CrSi2 (space group Fddd) by PBEsol → lowest ω_opt(Γ) (< 0 if imaginary) 182.7 1/cm
ScTaO4 (space group P2/m) by rVV10 → lowest ω_opt(Γ) (< 0 if imaginary) 55.43 1/cm, E_onset (α = 10 μm⁻¹) 4.031 eV, reflectance R at λ = 589 nm 16.33 %, n at 589 nm 2.356, 589 nm extinction coefficient 0.000, n at 193 nm 2.119
SrMoF6 (space group Fm-3m) by PBEsol → lowest ω_opt(Γ) (< 0 if imaginary) 25.15 1/cm
NbFe2In (space group Fm-3m) by PET-OMat-S (machine-learned potential) → lowest ω_opt(Γ) (< 0 if imaginary) 178.9 1/cm
Ta6VFe (space group I4/mmm) by PBEsol → lowest ω_opt(Γ) (< 0 if imaginary) 102.4 1/cm
LaAg8Te6 (space group R-3) by PBEsol → lowest ω_opt(Γ) (< 0 if imaginary) 16.56 1/cm
W4SnS10 (space group Cm) by PET-OMat-S+D3(BJ) (machine-learned potential) → lowest ω_opt(Γ) (< 0 if imaginary) 39.17 1/cm
Ba3NF3 (space group P2_1/m) by PBEsol → lowest ω_opt(Γ) (< 0 if imaginary) 38.07 1/cm
Li2PdBr6 (space group P-31m) by rVV10 → lowest ω_opt(Γ) (< 0 if imaginary) 47.96 1/cm
KSnBr3 (space group Cmcm) by PET-OMAD-S (machine-learned potential) → lowest ω_opt(Γ) (< 0 if imaginary) 14.37 1/cm
TiNb4Mo5 (space group P4/mmm) by PBEsol → lowest ω_opt(Γ) (< 0 if imaginary) 45.17 1/cm
SrCaNI (space group R-3m) by PET-OMat-S+D3(BJ) (machine-learned potential) → lowest ω_opt(Γ) (< 0 if imaginary) 48.50 1/cm
CaNiO3 (space group R-3c) by PBEsol → lowest ω_opt(Γ) (< 0 if imaginary) -100.5 1/cm
MgTi2Ir2 (space group P4/mbm) by MACE-MPA-0 (machine-learned potential) → lowest ω_opt(Γ) (< 0 if imaginary) 55.01 1/cm
Ga5NPAs3 (space group Imm2) by MACE-MPA-0+D3(BJ) (machine-learned potential) → lowest ω_opt(Γ) (< 0 if imaginary) 56.57 1/cm
SrMnTeO6 (space group P312) by PET-OMat-S (machine-learned potential) → lowest ω_opt(Γ) (< 0 if imaginary) 112.5 1/cm